DFT results

DFT (PBE) run on anatase-type ZrO2 in I41/amd finished: energy relative to the fluorite structure = -64.65 meV/atom